First-principles data

Cd4SeTe3 (space group P-4m2) by PET-OMAD-S (machine-learned potential) -> E_f -0.42 eV atom⁻¹
kotulskite (PdTe) by PET-OMat-S (machine-learned potential) -> E_f -0.37 eV atom⁻¹; vs expt.: formation enthalpy -39 kJ/mol (298 K)
HfMoWC2 (space group R3m) by r²SCAN+SOC (remark: doubtful: it includes the strain energy of another functional's geometry) -> E_f -0.24 eV atom⁻¹
L12 LaPd3 (space group Pm-3m) by LDA+SOC -> E_f -0.79 eV atom⁻¹
Ti2CIn (space group P63/mmc) by DFT-PBEsol -> E_f -0.77 eV atom⁻¹
RhCuTi2 (space group P4/mmm) by DFT-PBEsol -> E_f -0.41 eV atom⁻¹
InB3N4 (space group P-43m) by PBEsol+D3 (remark: doubtful: it includes the strain energy of another functional's geometry) -> E_f -0.63 eV atom⁻¹
TiNbC2 (space group P4/mmm) by DFT-r2SCAN -> E_f -0.90 eV atom⁻¹